First-principles data

DFT-r2SCAN run on (100)-oriented TiCuGe2 surface (P4/nmm, No. 129), TiCuGe2-terminated, with TiCuGe2 beneath finished: change in distance of the outermost Ti atoms from the slab midplane on relaxation = -0.22 Å, change in distance of the outermost Cu atoms from the slab midplane on relaxation = -0.10 Å, change in distance of the outermost Ge atoms from the slab midplane on relaxation = 0.13 Å
r2SCAN+rVV10 run on (100)-oriented RbGdTe4 surface (P4/nbm, No. 125), terminated by 2 Te, with RbGd beneath finished: change in distance of the outermost Te atoms from the slab midplane on relaxation = 0.07 Å
r2SCAN+rVV10 run on (21-30)-oriented hexagonal barium titanium selenide surface, terminated by a half-occupied layer of Se, with Se (out of BaSe), Ba (out of BaSe), a half-occupied layer of Se and 2 Ti beneath finished: change in distance of the outermost Se atoms from the slab midplane on relaxation = -0.01 Å
DFT-r2SCAN run on (10-1)-oriented Gd2Ti4O11 surface (C2/c, No. 15), O-terminated, with O and Gd beneath finished: change in distance of the outermost O atoms from the slab midplane on relaxation = -0.10 Å
DFT-r2SCAN run on (120)-oriented NaMoSbO5 surface (P21/c, No. 14), O-terminated, with O, Mo, Na, O, O and SbO beneath finished: change in distance of the outermost O atoms from the slab midplane on relaxation = -0.27 Å
DFT-r2SCAN run on (110)-oriented V4C3 surface (Cmmm, No. 65), terminated by a half-occupied layer of C, with 2 V beneath finished: change in distance of the outermost C atoms from the slab midplane on relaxation = -0.12 Å
DFT-r2SCAN run on (110)-oriented SrMg4Ag2 surface (P42/mnm, No. 136), terminated by Ag (out of Mg2Ag), with 2 Mg (out of Mg2Ag) and 2 Mg beneath finished: change in distance of the outermost Ag atoms from the slab midplane on relaxation = -0.38 Å
DFT-r2SCAN run on (100)-oriented Y6Co2Zn surface (Immm, No. 71), Y-terminated, with Y and Y2Co2Zn beneath finished: change in distance of the outermost Y atoms from the slab midplane on relaxation = -0.45 Å
r2SCAN+rVV10 run on (112)-oriented Sr2In3Bi3 surface (Pmmm, No. 47), In-terminated, with Sr2InBi3 beneath finished: change in distance of the outermost In atoms from the slab midplane on relaxation = -0.18 Å
DFT-r2SCAN run on (001)-oriented IrCuZn2 surface (P4/mmm, No. 123), terminated by a half-occupied layer of Zn, with IrCu beneath finished: change in distance of the outermost Zn atoms from the slab midplane on relaxation = -0.24 Å
DFT-r2SCAN run on (100)-oriented Y3C4 surface (P4/mnc, No. 128), Y3C3-terminated, with 2 C, Y3C3, Y3C4, Y3C3, 2 C, Y3C3, Y3C3, 2 C, Y3C3, Y3C4, Y3C3, 2 C, Y3C3 and 2 Y beneath finished: change in distance of the outermost Y atoms from the slab midplane on relaxation = -0.12 Å
DFT-r2SCAN run on (010)-oriented YBiO4 surface (P2/c, No. 13), terminated by 2 O, with Y beneath finished: change in distance of the outermost O atoms from the slab midplane on relaxation = -0.04 Å
r2SCAN+rVV10 run on C7H3AgN2O6 (P21/c), (010) surface, ending in O over ON finished: change in distance of the outermost O atoms from the slab midplane on relaxation = 0.17 Å
DFT-r2SCAN run on (10-11)-oriented LaGaTeO6 surface (P-31c, No. 163), terminated by a half-occupied layer of La, with O beneath finished: change in distance of the outermost La atoms from the slab midplane on relaxation = -0.35 Å
DFT-r2SCAN run on Ni2TiIn (Fm-3m), (111) surface, ending in half a plane of In over Ni finished: change in distance of the outermost In atoms from the slab midplane on relaxation = -0.03 Å
DFT-r2SCAN run on Gd2CuO4 (gadolinium copper oxide) (I4/mmm, No. 139), (103) surface plane, terminated by a half-occupied layer of O, with O and Gd beneath finished: change in distance of the outermost O atoms from the slab midplane on relaxation = -0.38 Å
DFT-r2SCAN run on (011)-oriented CuMg2(PO4)2 surface (P-1, No. 2), Mg-terminated, with O beneath finished: change in distance of the outermost Mg atoms from the slab midplane on relaxation = -0.72 Å
DFT-r2SCAN run on (010)-oriented Sc6AsS5 surface (C2/m, No. 12), Sc2S2-terminated, with Sc2AsS beneath finished: change in distance of the outermost S atoms from the slab midplane on relaxation = 0.08 Å, change in distance of the outermost Sc atoms from the slab midplane on relaxation = -0.21 Å
r2SCAN+rVV10 run on (331)-oriented K2PtCl6-type rubidium hexachlorozirconate surface, terminated by 2 Cl (out of RbCl3), with RbCl (out of RbCl3) and Zr beneath finished: change in distance of the outermost Cl atoms from the slab midplane on relaxation = -0.03 Å
DFT-r2SCAN run on (101)-oriented Ba2Zn3As2O2 surface (I4/mmm, No. 139), terminated by a half-occupied layer of ZnO, with As beneath finished: change in distance of the outermost Zn atoms from the slab midplane on relaxation = -0.31 Å, change in distance of the outermost O atoms from the slab midplane on relaxation = -0.22 Å
DFT-r2SCAN run on Sr (strontium) (Fm-3m, No. 225), (110) surface plane, Sr-terminated, with Sr beneath finished: change in distance of the outermost Sr atoms from the slab midplane on relaxation = -0.08 Å
r2SCAN+U run on (10-1)-oriented double perovskite Nd2CoMnO6 surface, O-terminated, with O, O and Nd2CoMn beneath finished: change in distance of the outermost O atoms from the slab midplane on relaxation = -2.03 Å
DFT-r2SCAN run on (110)-oriented Ti6PdSb surface (Pm-3, No. 200), terminated by a half-occupied layer of PdSb, with 2 Ti beneath finished: change in distance of the outermost Pd atoms from the slab midplane on relaxation = -0.26 Å, change in distance of the outermost Sb atoms from the slab midplane on relaxation = 0.06 Å
r2SCAN+rVV10 run on (101)-oriented C10H8Cl2N2OPb surface (C2, No. 5), H-terminated, with H and HCl beneath finished: change in distance of the outermost H atoms from the slab midplane on relaxation = 0.03 Å
DFT-r2SCAN run on LaIr3Si7 (R-3c), (0001) surface, ending in half a plane of La over 3 Si finished: change in distance of the outermost La atoms from the slab midplane on relaxation = -0.01 Å
DFT-r2SCAN run on (010)-oriented arsenopyrite-type FeSbS surface, SbS-terminated, with Fe beneath finished: change in distance of the outermost Sb atoms from the slab midplane on relaxation = 0.13 Å, change in distance of the outermost S atoms from the slab midplane on relaxation = -0.01 Å
DFT-r2SCAN run on (10-10)-oriented Y3CuSiS7 surface (P63, No. 173), S-terminated, with S and Y beneath finished: change in distance of the outermost S atoms from the slab midplane on relaxation = -0.01 Å
DFT-r2SCAN run on (0001)-oriented Cu2MnTi3S8 surface (R-3m, No. 166), terminated by a half-occupied layer of Mn, with Cu beneath finished: change in distance of the outermost Mn atoms from the slab midplane on relaxation = -0.49 Å
DFT-r2SCAN run on (103)-oriented CaCr2P2 surface (I4/mmm, No. 139), Cr-terminated, with P beneath finished: change in distance of the outermost Cr atoms from the slab midplane on relaxation = -0.03 Å
r2SCAN+U+rVV10 run on FeI2 (ferrous iodide) (C2/m, No. 12), (001) surface plane, I-terminated, with Fe beneath finished: change in distance of the outermost I atoms from the slab midplane on relaxation = 0.01 Å
DFT-r2SCAN run on Co8Pd (I4/mmm), (301) surface, ending in Co8Pd over Co8Pd finished: change in distance of the outermost Co atoms from the slab midplane on relaxation = -0.09 Å, change in distance of the outermost Pd atoms from the slab midplane on relaxation = 0.12 Å
DFT-r2SCAN run on (100)-oriented Co4SnS8 surface (F-43m, No. 216), terminated by 2 S, with 2 Co beneath finished: change in distance of the outermost S atoms from the slab midplane on relaxation = 0.01 Å